compound & symmetry & system & method & remark & defect formation energy [eV] \\
\hline
rhombohedral Sc$_{4}$InN$_{5}$ & R$\bar{3}$m, No. 166 & neutral V$_\text{N}$ (site 1 of 3), relative to the pure elements, supercell of 30 atoms & PW91 & doubtful: it includes the strain energy of another functional's geometry & 3.48 \\
monoclinic RuNiSi$_{2}$ & P2$_{1}$, No. 4 & neutral Si$_\text{Ni}$, relative to the pure elements, supercell of 32 atoms & DFT-PBEsol & doubtful: it includes the strain energy of another functional's geometry & 2.82 \\
trigonal SrGa$_{2}$H$_{2}$ & P$\bar{3}$m1, No. 164 & neutral V$_\text{Sr}$, relative to the pure elements, supercell of 30 atoms & r2SCAN+D4 & doubtful: it includes the strain energy of another functional's geometry & 4.04 \\
FeB-type TiSi & Pnma & neutral Si vacancy, 32-atom cell, Ti-rich & DFT-PBE & - & 1.18 \\
Li16Nb2N8O & R-3 & neutral F interstitial, 27-atom cell, from the pure elements & SevenNet-0 (machine-learned potential) & - & -2.62 \\
rhombohedral rhodium trifluoride & R$\bar{3}$c, No. 167 & neutral O$_\text{i}$, 32-atom simulation cell, Rh-rich chemical potentials & MACE-MPA-0 (machine-learned potential) & - & 2.43 \\
SiO2 & I-4 & neutral Si vacancy, 36-atom cell, O-rich & DFT-PBEsol & doubtful & 4.92 \\
cubic Ru$_{2}$FeSn & Fm$\bar{3}$m, No. 225 & neutral V$_\text{Sn}$, relative to the pure elements, supercell of 32 atoms & DFT-PBEsol & - & 3.66 \\
triclinic LuAgV$_{4}$O$_{12}$ & P$\bar{1}$, No. 2 & neutral Vac$_\text{O}$ (site 6 of 6), relative to the pure elements, supercell of 36 atoms & DFT-PBEsol & - & 4.17 \\
Ta5As4 & I4/m & neutral As vacancy, 27-atom cell, As-rich & DFT-PBE & doubtful: it includes the strain energy of another functional's geometry & 3.02 \\
CoPd3 & Pm-3m & neutral Co-on-Pd antisite, 32-atom cell, Co-rich & SCAN & doubtful: it includes the strain energy of another functional's geometry & -1.44 \\
andalusite (Al$_{2}$SiO$_{5}$) & - & neutral V$_\text{O}$ (site 2 of 4), relative to the pure elements, supercell of 32 atoms & DFT-r2SCAN & doubtful & 6.22 \\